DFT results

ωB97M-V/C-PCM//B3LYP-D4 run on OH⁻-induced splitting of Ge(SiH3)(OH)2-SiH3 (SiGe model cluster) at its Ge–Si bond under aqueous conditions, 1 M etchant, 4 more waters treated explicitly, associative channel (remark: this method missed its lab check) finished: reactant-complex free energy at 25 °C, referenced to the free reactants = -0.2 kJ mol⁻¹, free energy of TS1 (Ge–O formation with H transfer) relative to the isolated reactants at 25 °C = 20.1 kJ mol⁻¹, Gibbs free energy of the first intermediate (adduct) relative to the separated reactants at 25 °C = 10.3 kJ mol⁻¹, G_rel(TS2) at 25 °C (Ge–Si bond rupture, isolated reactants = 0) = 59.8 kJ mol⁻¹, G(INT2) − G(separated reactants) at 25 °C (bond broken, new group on the center) = 55.5 kJ mol⁻¹, TS3 free energy referenced to the free reactants (H transfer, 25 °C) = 63.7 kJ mol⁻¹
transition-state theory with Eckart tunneling on ωB97M-V//ωB97X-D3(BJ) run on gas-phase GeH4 activation by PtCl2(CO)2 through oxidative addition to yield PtH(GeH3)Cl2(CO)2 (remark: this method missed its lab check on rates; may be far slower at low pressure) finished: common logarithm of the limiting high-pressure reaction probability per collision at 100 °C = -14.0, common logarithm of the limiting high-pressure reaction probability per collision at 200 °C = -11.8, common logarithm of the limiting high-pressure reaction probability per collision at 300 °C = -10.3, common logarithm of the limiting high-pressure reaction probability per collision at 400 °C = -9.3
ωB97X-D3(BJ) run on gaseous WCl5(py)⁻, triplet, anion of: pentachloro(pyridine)tungsten finished: Hirshfeld atomic charge of W = 0.35 e, least positive Hirshfeld partial charge among the chlorine atoms = -0.33 e, maximum Hirshfeld partial charge among the Cl atoms = -0.28 e, HPA charge on the py ligand = 0.09 e, net Hirshfeld spin population at the W site = 1.53, least positive Hirshfeld spin population of any chlorine atom = 0.06
optB86b-vdW run on 3-layer stack of α-In2Se3-type In2S3 (fourfold side down) in AbBcA BcCaB CaAbC stacking, stacking notation starts at the bottom, capitals mark anions (remark: not checked against measurements; rough, as the gap is nearly or fully closed) finished: potential step (top vacuum minus bottom vacuum) = -2827.8 mV, out-of-plane 2D polarisation (positive upwards) = -25.038 pC/m